Computed values

We ran PBEsol on InGaAsSb [Pmm2] (-2.25% uniaxial strain along [010]) and found that its volume is 28.1 Å³ per atom.